DFT results

Calculations on FeNi in #221 with DFT (PBE) yield a density of states N(E) averaged over approximately E_F ± 0.2 eV of 1.573 states/eV per atom, a spin polarization around the Fermi energy of -80.68 %, a maximum local spin moment of 2.791 Bohr magnetons and a relative energy vs. the P4mm polymorph of 114.1 meV/atom. Measurements on Fe0.5Ni0.5 (alloy, Fm-3m) find an ordered moment of 2.6 μB (for Fe, neutron diffraction and magnetometry).
With CHGNet 0.3.0 (machine-learned potential), we obtain for TaW2N3 in P-6m2 an atomic volume of 10.6 Å³ per atom.
With DFT (PBEsol), we obtain for PbSnOBr2 in Immm a ΔH_f of -1.09 eV/atom.
With MACE-MPA-0 (machine-learned potential), we obtain for InBSb2 in #156 an atomic volume of 26.3 Å³ per atom.
Calculations on Zn2Ge in #227 with DFT (PBEsol) yield a mass density of 6.985 g cm⁻³, an average nearest-neighbor distance of 2.724 Å, a lattice parameter along the a axis of 7.286 Å and an average Zn-site bond length (6 nearest neighbors) of 2.576 Å.
Calculations on Ni2Pt3Co3 in #160 with r2SCAN meta-GGA yield a density of states N(E) averaged over approximately E_F ± 0.2 eV of 0.880 states/eV per atom, a spin polarization around the Fermi energy of -63.43 % and a maximum local spin moment of 2.156 Bohr magnetons.
With AM05, we obtain for δ-WN in P-6m2 (-1.5% biaxial strain in the (0001) plane) a density of states N(E) averaged over approximately E_F ± 0.2 eV of 0.489 states/eV per atom, a Fermi-surface average of v_F of 7.446 10⁵ m/s, an energy difference ΔE with respect to the unstrained lattice of 9.975 meV/atom and a direction-averaged in-plane stress σ_ip (positive for tension) of -10.39 GPa.
Calculations on AlNbN2 in #164 (ε_biax = +2.4% in the (0001) plane) with MACE-MPA-0 (machine-learned potential) yield an atomic volume of 10.3 Å³ per atom.
With DFT-LDA, we obtain for ReMoTe4 in #187 (remark: doubtful: it includes the strain energy of another functional's geometry) a ΔH_f of -0.04 eV/atom.
Calculations on Mo2SeTe3 in #156 ((0001) biaxial strain, ε_∥ = +1%, ε_⊥ = 0) with HSE06 hybrid DFT yield a theoretical VBM–CBM gap of 0.94 eV.
Calculations on m-hafnium oxide with r2SCAN+rVV10 yield a theoretical VBM–CBM gap of 4.57 eV. Experimentally, HfO2 (P21/c) has a band gap of 5.8 eV (monoclinic).
Calculations on Ir3LaGeSi in #191 (ε_biax = -1.5% in the (0001) plane) with DFT (PBEsol) yield an energy difference ΔE with respect to the unstrained lattice of 9.198 meV/atom and a direction-averaged in-plane stress σ_ip (positive for tension) of -5.875 GPa.
Calculations on IrAgCu2 in P2/m with r2SCAN meta-GGA yield a density of states N(E) averaged over approximately E_F ± 0.2 eV of 0.728 states/eV per atom and a Fermi-surface average of v_F of 3.880 10⁵ m/s.
Calculations on NiMnO2 in #123 with DFT (PBE) yield a theoretical VBM–CBM gap of 0.00 eV.
With DFT (PBEsol), we obtain for LuNi5 in P6/mmm a density of states N(E) averaged over approximately E_F ± 0.2 eV of 1.166 states/eV per atom, a spin polarization around the Fermi energy of -17.44 % and a maximum local spin moment of 0.288 Bohr magnetons.
With DFT (PBEsol), we obtain for Hf3BaO6 in #123 a density of states N(E) averaged over approximately E_F ± 0.2 eV of 0.528 states/eV per atom.
With DFT (PBEsol), we obtain for Hf2Ag in I4/mmm (+3% biaxial strain in the (001) plane, other dimensions held) a theoretical VBM–CBM gap of 0.00 eV.
Calculations on FeCoLa2O6 in #123 with DFT (PBE) yield a lattice parameter along the a axis of 3.872 Å, a unit-cell edge length c of 7.641 Å, a mass density of 7.081 g cm⁻³ and an average nearest-neighbor distance of 2.073 Å.
With AM05, we obtain for Hf6C5 in C2/m (+2.4% biaxial strain in the (001) plane, other dimensions held) a theoretical VBM–CBM gap of 0.00 eV.
With vdW-DF-C09, we obtain for ZrAl2SrO6 in #155 (remark: doubtful) an orientationally averaged effective hole mass (harmonic average) of 1.944 m_0.
Calculations on FeMnCaP2 in #119 (ε_biax = -2% in the (001) plane) with DFT (PBE) yield a density of states N(E) averaged over approximately E_F ± 0.2 eV of 0.894 states/eV per atom, an energy difference ΔE with respect to the unstrained lattice of 9.451 meV/atom and a direction-averaged in-plane stress σ_ip (positive for tension) of -4.950 GPa.
With DFT (PBE), we obtain for MgNaHBr2 in #47 (at p = 1 GPa) an atomic volume of 21.4 Å³ per atom.
Calculations on AlInN2 in #26 (ε_biax = +0.8% in the (001) plane) with HSE06@PBE yield a theoretical VBM–CBM gap of 2.29 eV. In the lab, Al0.5In0.5N (alloy, wurtzite, P63mc) shows an optical gap of 2.56 eV (film, sputtered on sapphire, degenerate n-type 10^20-10^21 cm-3, Burstein-Moss shifted).
With DFT (PBEsol), we obtain for AuPt in #187 ((0001) biaxial strain, ε_∥ = +2.25%, ε_⊥ = 0) a Fermi-surface average of v_F of 6.525 10⁵ m/s, an energy difference ΔE with respect to the unstrained lattice of 24.73 meV/atom and a direction-averaged in-plane stress σ_ip (positive for tension) of 10.32 GPa.